Calculated properties

When the reaction Mg-O-H* + SiCl4 → Mg-O-SiCl3* + HCl (next cycle's ligand exchange; following O-H* + MgCp2 → O-Mg(C5H5)* + CpH and then O-Mg(C5H5)* + H2O → O-Mg(OH)* + CpH; the grafted Mg is bonded to two O and one OH of the surface) on α-cristobalite SiO2(101) with 4.9 single silanols per nm² (1.63 nm² cell) is calculated with HSE06-D3(BJ)//r2SCAN+rVV10 (remark: r2SCAN+rVV10 missed its lab check on barriers; a higher saddle may lie on the way; the starting surface has a lower form), the activation energy from an intermediate is 0.43 eV, the ΔE_TS (vs. separated reactants) is -1.08 eV, the reverse activation barrier from an intermediate is 0.23 eV and the overall kinetic barrier (largest E_later − E_earlier over all pairs of states, counting desorption) is 0.73 eV.